Simulation summary

F⁻-mediated splitting of SiF3-NHCH3 (SiCN model cluster) at its Si–N bond under aqueous conditions, 3 extra explicit H2O, [etchant] = 1 M, associative pathway by ωB97M-V/SMD//B3LYP-D4 (remark: this method missed its lab check; no saddle was found, so a constrained structure stands in for it) → ΔG_TS1 relative to the sum of the isolated reactants (Si–F bond making, T = 25 °C) 26.9 kJ mol⁻¹
Si–Cl bond scission by HF2⁻(aq) in the Si(SiH3)3–Cl cluster representing a halogen-etched Si surface, 2 extra explicit H2O, [etchant] = 1 M, associative pathway by r2SCAN-D4/SMD//B3LYP-D4 (remark: this method missed its lab check; in ωB97M-V/SMD it lies below a neighboring minimum, so is no barrier from that side) → ΔG_TS1 relative to the sum of the isolated reactants (Si–F bond making, T = 25 °C) 21.0 kJ mol⁻¹
the aqueous cleavage of the Ge-Si bond of GeH2-Si on an edge of a ten-atom cage cut from silicon and capped with H, as on a (100) face, with Si elsewhere (a cluster model of SiGe) by OH⁻, 3 further explicit waters, etchant at 1 mol/L, direct path with no adduct by r2SCAN-D4/SMD//B3LYP-D4 (remark: this method missed its lab check; no saddle was found, so a constrained structure stands in for it) → free energy of TS1 with respect to the isolated reactants at 25 °C (Ge–O bond forming, Ge–Si bond breaking, hydrogen transfer) 103.2 kJ mol⁻¹
Si-N bond breaking by H2O (aqueous, Si3N4 cluster model SiF3-NHSiH3), model with 4 extra explicit waters, reacting associatively in pure water by ωB97M-V/SMD//B3LYP-D4 (remark: this method missed its lab check; no saddle was found, so a constrained structure stands in for it) → ΔG_TS1 relative to the sum of the isolated reactants (Si–O bond making, T = 25 °C) 23.1 kJ mol⁻¹, ΔG‡ of TS4 (Si–N bond scission) measured from the separated reactants at 25 °C -1.3 kJ mol⁻¹
the aqueous cleavage of the Ge-Si bond of Ge(SiH3)2(OH)-SiH3 (a cluster model of SiGe) by HF2⁻ with NH4⁺, 3 further explicit waters, etchant at 1 mol/L, its parts already together, direct path with no adduct by ωB97M-V/SMD//B3LYP-D4 (remark: this method missed its lab check; no saddle was found, so a constrained structure stands in for it; in ωB97M-V/SMD it lies below a neighboring minimum, so is no barrier from that side) → Gibbs free energy of the first transition state (Ge-F bond formation and Ge-Si bond cleavage) relative to the separated reactants at 25 °C 154.6 kJ mol⁻¹
NH3-aided breaking of the Si-Si bond by H2O under aqueous conditions in silicon modeled as the cluster SiH(OH)2-SiH3, 3 extra explicit H2O, [etchant] = 1 M, associative pathway by PBE0-D3(BJ)/SMD//B3LYP-D4 (remark: this method missed its lab check; in ωB97M-V/SMD it lies below a neighboring minimum, so is no barrier from that side) → ΔG_TS1 relative to the sum of the isolated reactants (Si–O bond making, T = 25 °C) 47.9 kJ mol⁻¹, G(TS2) − G(separated reactants) for H transfer at 25 °C 43.7 kJ mol⁻¹
cleavage of the Si–O bond by aqueous HF2⁻ in the SiF3-OSiH3 cluster model of SiO2, no additional explicit waters, 1 M etchant, associative pathway by ωB97M-V/SMD//B3LYP-D4 (remark: this method missed its lab check; no saddle was found, so a constrained structure stands in for it; with so few waters the separated reactants lie too high, so the etchant seems too reactive) → ΔG_TS1 relative to the sum of the isolated reactants (Si–F bond making, T = 25 °C) 17.9 kJ mol⁻¹
rupture of the Sn–N linkage of Sn(OH)3-NHSn(OH)3, a molecular model of the oxidised tin nitride surface, by the F⁻ anion in aqueous medium, 3 additional explicit water molecules, 1 M etchant, pathway in which the metal first binds the incoming group by r2SCAN-D4/SMD//B3LYP-D4 (remark: this method missed its lab check; includes the metal's uptake of water; the metal may hold too few waters; forms with a further bridge, which can be much lower, were left out) → Gibbs free energy of the first transition state (Sn-F bond formation and H transfer) relative to the separated reactants at 25 °C -91.5 kJ mol⁻¹, free energy of the second transition state (Sn–N bond breaking) relative to the isolated reactants at 25 °C -77.4 kJ mol⁻¹
the aqueous cleavage of the Sn-O bond of Sn(CH3)(OH)2-OSn(OH)2CH3 (a cluster model of a tin-oxo resist) by HBr, 3 further explicit waters, etchant at 1 mol/L, its parts already together, a path on which the metal first binds the new group by PBE0-D3(BJ)/SMD//B3LYP-D4 (remark: this method missed its lab check; includes the metal's uptake of water; the metal may hold too few waters; forms with a further bridge, which can be much lower, were left out) → ΔG_TS1 relative to the sum of the isolated reactants (Sn–Br bond making, T = 25 °C) -25.4 kJ mol⁻¹, free energy of the second transition state (Sn–O bond breaking) relative to the isolated reactants at 25 °C -31.6 kJ mol⁻¹
the aqueous cleavage of the Si-Si bond of Si(OSiH3)2(SiH3)-SiH3 (a cluster model of silicon under its native oxide) by F⁻, 3 further explicit waters, etchant at 1 mol/L, associative path by PBE0-D3(BJ)/SMD//B3LYP-D4 (remark: this method missed its lab check; no saddle was found, so a constrained structure stands in for it; in ωB97M-V/SMD it lies below a neighboring minimum, so is no barrier from that side) → ΔG_TS1 relative to the sum of the isolated reactants (Si–F bond making, T = 25 °C) 31.2 kJ mol⁻¹
Si-O scission by HF(aq) in Si(OH)3-OSn(OH)3 (Sn silicate cluster), 3 extra explicit H2O, [etchant] = 1 M, associative pathway by r2SCAN-D4/SMD//B3LYP-D4 (remark: this method missed its lab check; includes the metal's uptake of water; the metal may hold too few waters; forms with a further bridge, which can be much lower, were left out) → ΔG_TS1 relative to the sum of the isolated reactants (Si–F bond making, T = 25 °C) -16.5 kJ mol⁻¹, Gibbs free energy of the first intermediate (adduct) relative to the separated reactants at 25 °C -25.1 kJ mol⁻¹, G_rel of the 2nd TS (2 H transfers, T = 25 °C, zero at isolated reactants) -14.1 kJ mol⁻¹, Gibbs free energy of the second intermediate (adduct) relative to the separated reactants at 25 °C -43.5 kJ mol⁻¹, ΔG‡ for Si-O bond cleavage via TS3 measured from the separated reactants at 25 °C -27.5 kJ mol⁻¹
aqueous-phase reaction of H3PO4, aided by H3O⁺, with the silicon nitride model compound Si(NH2)2(OH)-N(SiH3)2 to break the Si–N bond, microsolvated by 3 additional H2O, c(preassociated etchant) = 1 mol/L, associative path by ωB97M-V/SMD//B3LYP-D4 (remark: this method missed its lab check; in ωB97M-V/SMD it lies below a neighboring minimum, so is no barrier from that side) → ΔG_TS1 relative to the sum of the isolated reactants (Si–O bond making, T = 25 °C) -13.3 kJ mol⁻¹
GeH(SiH3)2–OH + H2O (aqueous Ge–O cleavage, SiGe cluster model), model with 3 extra explicit waters, reacting associatively in pure water by r2SCAN-D4/SMD//B3LYP-D4 (remark: this method missed its lab check; in ωB97M-V/SMD it lies below a neighboring minimum, so is no barrier from that side) → free energy of activation from the separated reactants to the first transition state at 25 °C (Ge–O bond formation with 2 hydrogen transfers) 88.2 kJ mol⁻¹, Gibbs energy change from the separated reactants to transition state 2 (Ge–O bond scission accompanied by 2 hydrogen transfers) at 25 °C 87.5 kJ mol⁻¹
the aqueous cleavage of the Si-H bond of SiH2(GeH3)-H (a cluster model of SiGe) by NH2O⁻, 3 further explicit waters, etchant at 1 mol/L, associative path by DLPNO-CCSD(T)/CBS//B3LYP-D4 plus ωB97M-V/SMD solvation (remark: this method missed its lab check; the vibrations don't confirm a saddle) → ΔG_TS1 relative to the sum of the isolated reactants (Si–O bond making, T = 25 °C) 33.6 kJ mol⁻¹
acetic-acid-assisted hydrolysis of the Si-O bond in SiF3-OSiH3, a cluster model of SiO2, in aqueous solution, 3 extra explicit H2O, [etchant] = 1 M, associative pathway by ωB97M-V/SMD//B3LYP-D4 (remark: this method missed its lab check; no saddle was found, so a constrained structure stands in for it) → ΔG_TS1 relative to the sum of the isolated reactants (Si–O bond making, T = 25 °C) 23.9 kJ mol⁻¹
low-k OSG hydrolysis in water with NH3 assisting (cluster Si(CH3)2(OH)-OSi(OH)3, Si-O bond broken), 3 extra explicit H2O, [etchant] = 1 M, associative pathway by LC-ωPBE-D3(BJ)/SMD//B3LYP-D4 (remark: this method missed its lab check; in ωB97M-V/SMD it lies below a neighboring minimum, so is no barrier from that side) → Gibbs free energy of the first transition state (Si-O bond formation and H transfer) relative to the separated reactants at 25 °C 66.7 kJ mol⁻¹
the aqueous oxidation of the Ge-Si bond of GeH(OH)2-SiH3 (a cluster model of SiGe) by H2O2 with HCl, 3 further explicit waters, etchant at 1 mol/L, its parts already together, multistep oxidation by r2SCAN-D4/SMD//B3LYP-D4 (remark: this method missed its lab check; in ωB97M-V/SMD it lies below a neighboring minimum, so is no barrier from that side) → free energy of activation from the separated reactants to the first transition state at 25 °C (Si–O bond formation with 2 hydrogen transfers) 43.6 kJ mol⁻¹
the aqueous cleavage of the B-O bond of BF2-OSi(OH)3 (a cluster model of borosilicate glass) by H2PO4⁻, 3 further explicit waters, etchant at 1 mol/L, associative path by ωB97M-V/SMD//B3LYP-D4 (remark: this method missed its lab check; no saddle was found, so a constrained structure stands in for it) → ΔG_TS1 relative to the sum of the isolated reactants (B–O bond making, T = 25 °C) 9.6 kJ mol⁻¹, Gibbs energy change from the separated reactants to transition state 2 (B–O bond scission accompanied by 2 hydrogen transfers) at 25 °C 10.7 kJ mol⁻¹
acidic Si–O hydrolysis (cluster: SiF3-OSi(OH)3, model for: SiO2, etchant: aq. H3O⁺), 6 extra explicit H2O, [etchant] = 1 M, associative pathway by r2SCAN-D4/SMD//B3LYP-D4 (remark: this method missed its lab check; no saddle was found, so a constrained structure stands in for it; probably too high, as the hydronium must stay beside the bond) → Gibbs free energy of the first transition state (Si-O bond formation and H transfer) relative to the separated reactants at 25 °C 31.0 kJ mol⁻¹
the aqueous cleavage of the Ga-O bond of [Ga(OH)3-OSi(OH)3]⁻ (a cluster model of a silicate of Ga) by H2O2 (keeping its O-O bond), 3 further explicit waters, etchant at 1 mol/L, a path on which the metal first binds the new group by r2SCAN-D4/SMD//B3LYP-D4 (remark: this method missed its lab check; includes the metal's uptake of water; the metal may hold too few waters; forms with a further bridge, which can be much lower, were left out) → Gibbs free energy of the first transition state (Ga-O bond formation and H transfer) relative to the separated reactants at 25 °C 22.9 kJ mol⁻¹
Si–O bond scission in Si(CH3)F2-OSiH3, a molecular model of low-k organosilicate glass, via acidic hydrolysis with H3O⁺ in water, 3 extra explicit H2O, [etchant] = 1 M, associative pathway by ωB97M-V/SMD//B3LYP-D4 (remark: this method missed its lab check; in ωB97M-V/SMD it lies below a neighboring minimum, so is no barrier from that side; probably too high, as the hydronium must stay beside the bond) → ΔG_TS1 relative to the sum of the isolated reactants (Si–O bond making, T = 25 °C) 81.4 kJ mol⁻¹, Gibbs energy ΔG at 25 °C of transition state 3 (silicon–oxygen bond cleavage accompanied by hydrogen transfer) referenced to infinitely separated reactants 84.5 kJ mol⁻¹
aqueous H2O2 oxidation of the Ge–H bond in the SiGe model cluster Ge(SiH3)(OH)2–H, stepwise oxidation mechanism, 3 additional explicit waters, etchant concentration 1 mol/L by r2SCAN-D4/SMD//B3LYP-D4 (remark: this method missed its lab check; in ωB97M-V/SMD it lies below a neighboring minimum, so is no barrier from that side) → free energy of activation from the separated reactants to the first transition state at 25 °C (Ge–O bond formation with 2 hydrogen transfers) 58.8 kJ mol⁻¹
Si–Ge bond oxidation in SiF3-Ge(SiH3)3 (SiGe model cluster) by aqueous HO2⁻, stepwise oxidation mechanism, 3 additional explicit waters, etchant concentration 1 mol/L by r2SCAN-D4/SMD//B3LYP-D4 (remark: this method missed its lab check; no saddle was found, so a constrained structure stands in for it) → ΔG_TS1 relative to the sum of the isolated reactants (Si–O bond making, T = 25 °C) 17.8 kJ mol⁻¹
the aqueous cleavage of the Ti-O bond of Ti(OH)F2-OTi(OH)3 (a cluster model of TiO2) by HCl, 3 further explicit waters, etchant at 1 mol/L, its parts already together, a path on which the metal first binds the new group by LC-ωPBE-D3(BJ)/SMD//B3LYP-D4 (remark: this method missed its lab check; the vibrations don't confirm a saddle; includes the metal's uptake of water; the metal may hold too few waters; forms with a further bridge, which can be much lower, were left out) → ΔG_TS1 relative to the sum of the isolated reactants (Ti–Cl bond making, T = 25 °C) 2.7 kJ mol⁻¹
the aqueous cleavage of the Si-O bond of Si(CH2CH2CF3)(OH)2-OSiH3 (a cluster model of a low-k film or a silane's monolayer) by water (helped by H3PO4), 3 further explicit waters, etchant at 1 mol/L, associative path by LC-ωPBE-D3(BJ)/SMD//B3LYP-D4 (remark: this method missed its lab check; in ωB97M-V/SMD it lies below a neighboring minimum, so is no barrier from that side) → ΔG_TS1 relative to the sum of the isolated reactants (Si–O bond making, T = 25 °C) 75.4 kJ mol⁻¹, G(TS2) − G(separated reactants) for H transfer at 25 °C 87.7 kJ mol⁻¹
cleavage of the Ge-H bond of GeH2(GeH3)-H (a cluster model of germanium) by OH⁻ with N(CH3)4⁺ in aqueous solution, adduct-free direct pathway, 1 M etchant as a preformed complex, 3 added explicit waters by ωB97M-V/C-PCM//B3LYP-D4 (remark: this method missed its lab check; no saddle was found, so a constrained structure stands in for it) → Gibbs free energy of the first transition state (Ge-O bond formation and Ge-H bond cleavage) relative to the separated reactants at 25 °C 118.4 kJ mol⁻¹
Si-C bond cleavage of the SiF3-CH2NH2 cluster by F⁻ in aqueous solution (pristine or plasma-exposed low-k film model), 3 extra explicit H2O, [etchant] = 1 M, associative pathway by ωB97M-V/C-PCM//B3LYP-D4 (remark: this method missed its lab check; no saddle was found, so a constrained structure stands in for it) → Gibbs free energy of the first transition state (Si-O bond formation and H transfer) relative to the separated reactants at 25 °C 45.6 kJ mol⁻¹
aqueous cleavage of the Si-O bond of Si(OSi(OH)3)2F-OSi(OH)3 (a cluster model of SiO2) by OH⁻, 3 extra explicit H2O, [etchant] = 1 M, associative pathway by ωB97M-V/C-PCM//B3LYP-D4 (remark: this method missed its lab check; no saddle was found, so a constrained structure stands in for it) → ΔG_TS1 relative to the sum of the isolated reactants (Si–O bond making, T = 25 °C) -0.8 kJ mol⁻¹
aqueous cleavage of the Ge-Ge bond of Ge(OGeH3)(GeH3)2-GeH3 (a cluster model of germanium under its native oxide) by water, model with 3 extra explicit waters, reacting associatively in pure water by PBE0-D3(BJ)/SMD//B3LYP-D4 (remark: this method missed its lab check; in ωB97M-V/SMD it lies below a neighboring minimum, so is no barrier from that side) → Gibbs free energy of the first transition state (Ge-O bond formation and H transfer) relative to the separated reactants at 25 °C 120.7 kJ mol⁻¹, Gibbs free energy of TS3 (H transfer) relative to the separated reactants at 25 °C 120.3 kJ mol⁻¹
Si–Br bond scission by HF2⁻(aq) in the Si(SiH3)3–Br cluster representing a halogen-etched Si surface, 2 extra explicit H2O, [etchant] = 1 M, associative pathway by ωB97M-V/C-PCM//B3LYP-D4 (remark: this method missed its lab check; no saddle was found, so a constrained structure stands in for it) → ΔG_TS1 relative to the sum of the isolated reactants (Si–F bond making, T = 25 °C) 33.7 kJ mol⁻¹, free energy of the second transition state (Si–Br bond breaking) relative to the isolated reactants at 25 °C -28.5 kJ mol⁻¹
the aqueous oxidation of the Si-C bond of Si(OH)F2-CH3 (a cluster model of a low-k organosilicate) by H2O2, 3 further explicit waters, etchant at 1 mol/L, multistep oxidation by PBE0-D3(BJ)/SMD//B3LYP-D4 (remark: this method missed its lab check; in ωB97M-V/SMD it lies below a neighboring minimum, so is no barrier from that side) → Gibbs free energy of the first transition state (Si-O bond formation and H transfer) relative to the separated reactants at 25 °C 49.5 kJ mol⁻¹
Si–Si bond scission in SiH3-SiH3 (Si cluster model) by aqueous NH2O⁻, 3 extra explicit H2O, [etchant] = 1 M, associative pathway by LC-ωPBE-D3(BJ)/SMD//B3LYP-D4 (remark: this method missed its lab check; no saddle was found, so a constrained structure stands in for it) → ΔG_TS1 relative to the sum of the isolated reactants (Si–O bond making, T = 25 °C) 27.1 kJ mol⁻¹